Computed values

At the rMS-RPBEl level, magnesium scandium manganese sulfide (Mg₂Sc₃MnS₈) (R-3m, rhombohedral) (at 2 GPa) shows a net magnetic moment of 0.29 μB per atom.